{"formula": "KV2O4(IO3)3", "sg": "Ima2", "case": "on the r2SCAN structure", "xc": "DD-r2SCANH with spin-orbit coupling", "calculated direct band gap [eV]": 3.43}